DFT results

AM05 predicts that NiCoRu2 (P2/m) has a density of states within about 0.2 eV of the Fermi level of 1.610 states/eV per atom, a mean Fermi velocity of 2.307 10⁵ m/s, a spin polarisation near the Fermi level of -20.36 % and a largest spin moment on one atom of 1.771 μB. PBE+D4 predicts that ordered Cd0.25Zn0.75O (I-42m) (remark: doubtful: the gap is so narrow that the bands may be inverted) has a hole mass (harmonic mean over directions) of 0.206 m_e.